Compound, Functional, Result
second configuration of the Σ9(114) grain boundary in copper, "HSE06 (on a learned potential's structure, coarse mesh)", E_GB 0.652 J/m²
Mo Σ13(134) grain boundary, "r2SCAN (on a learned potential's structure, coarse mesh)", E_GB 1.988 J/m²
intergranular boundary parallel to (31-40) in Ru, PET-MAD (a learned potential), E_GB 1.551 J/m²; grain-boundary free volume 0.246 angstrom